Simulation summary

crystal; system; functional; remark; result
amorphous Nb2O5; reaction Nb-O + NH3 → Nb-NH2 + H-O of one molecule with one Nb-O bond, mean over 3 typical bonds; r2SCAN+rVV10; "barely checked against measurements; a learned potential made the glass; probably about 0.2 eV too low, to judge by coupled cluster on molecules; the search is unsure in glasses with a metal; at some sites the attacked bond doesn't fully break"; ΔE‡ (relative to the separated gas molecule and glass) 1.47 eV
amorphous GeSe; reaction Ge-Se + H2O → Ge-OH + H-Se of one molecule with one Ge-Se bond, mean over 2 typical bonds; r2SCAN+rVV10; "barely checked against measurements; a learned potential made the glass; probably about 0.2 eV too low, to judge by coupled cluster on molecules; many such bonds gave no path"; ΔE‡ (relative to the separated gas molecule and glass) 1.48 eV
a-Zr2Al2O7; reaction Zr-O + NH3 → Zr-NH2 + H-O of one molecule with one Zr-O bond, reacting bond 2.03 Å long, chosen for low transition-state and product energies, attacked atom Zr bonded to 7 O, leaving atom O bonded to 1 Al and 2 Zr, angles 104° and 129° to the bond; PBE0-D3(BJ) on r2SCAN+rVV10 geometries; "barely checked against measurements; a learned potential made the glass; other bonds change too; probably about 0.2 eV too low, to judge by coupled cluster on molecules; the search is unsure in glasses with a metal; the attacked bond doesn't fully break"; ΔE‡ (relative to the separated gas molecule and glass) 0.97 eV
amorphous SrTiO3; reaction Sr-O + H2 → Sr-H + H-O of one molecule with one Sr-O bond, mean over 3 typical bonds; r2SCAN on r2SCAN+rVV10 geometries; "barely checked against measurements; a learned potential made the glass; probably about 0.2 eV too low, to judge by coupled cluster on molecules; the search is unsure in glasses with a metal; reducing the cations instead may be far more favourable; many such bonds gave no path; at some sites the attacked bond doesn't fully break"; ΔE‡ (relative to the separated gas molecule and glass) 1.77 eV
a-As2Se3; reaction As-Se + HCl → As-Cl + H-Se of one molecule with one As-Se bond, single typical site: bond length 2.42 Å, As under attack with 3 Se neighbors, departing Se with 2 As neighbors and a bond angle of 100°; r2SCAN on r2SCAN+rVV10 geometries; "barely checked against measurements; a learned potential made the glass; probably about 0.2 eV too low, to judge by coupled cluster on molecules; a higher saddle may lie on the way"; "ΔE‡ (relative to the separated gas molecule and glass) 1.50 eV; activation energy relative to the molecule's lowest-energy state next to the bond 0.42 eV"
amorphous SiOCN with 11% H (modelled as Si40O40N18C10H14); reaction Si-C + CH3OH → Si-OCH3 + H-C of one molecule with one Si-C bond, at one 1.88 Å bond picked as typical, with the attacked Si bonded to 2 O, 1 N and 1 C, and the leaving C to 2 H and 2 Si at angles of 106°, 106° and 129° to the bond; r2SCAN on r2SCAN+rVV10 geometries; "barely checked against measurements; the glass is a bond-switching model; probably about 0.2 eV too low, to judge by coupled cluster on molecules"; "ΔE‡ (relative to the separated gas molecule and glass) 2.28 eV; activation energy relative to the molecule's lowest-energy state next to the bond 1.88 eV"
a-La2O3; reaction La-O + NH3 → La-NH2 + H-O of one molecule with one La-O bond, mean value for 3 representative bonds; r2SCAN+rVV10; "barely checked against measurements; a learned potential made the glass; probably about 0.2 eV too low, to judge by coupled cluster on molecules; the search is unsure in glasses with a metal; at some sites the attacked bond doesn't fully break; at some sites a higher saddle may lie on the way; at some sites it includes a lasting rearrangement of the glass"; ΔE‡ (relative to the separated gas molecule and glass) 0.97 eV
amorphous Si40C44H60 (SiC:H, [H] = 42 at.%); reaction Si-H + H2S → Si-SH + H2 of one molecule with one Si-H bond, mean value for 3 representative bonds; rev-vdW-DF2 on r2SCAN+rVV10 geometries; "barely checked against measurements; the glass is a bond-switching model; probably about 0.2 eV too low, to judge by coupled cluster on molecules"; "ΔE‡ (relative to the separated gas molecule and glass) 2.36 eV; activation energy relative to the molecule's lowest-energy state next to the bond 2.16 eV"